Formula & System & Theory & Remark & Fermi level above the amorphous InGaZnO$_{4}$ VBM at which charge states +1 and 0 have equal formation energy [eV] \\
\hline
oxygen vacancy near the a-SiO$_{2}$/a-InGaZnO$_{4}$ interface (model 2) & 6.6 Å into the amorphous InGaZnO4 from interface 1 & TASK & one site in one model; a metastable level in HSE06; the same calculation in HSE06 missed its lab check & 1.19 \\
missing O atom near the interface of amorphous Al$_{2}$O$_{3}$ with amorphous InGaZnO$_{4}$ & 0.7 Å into the amorphous InGaZnO4 from interface 2 & TASK & one site in one model; a metastable level in HSE06; the same calculation in HSE06 missed its lab check & 1.06 \\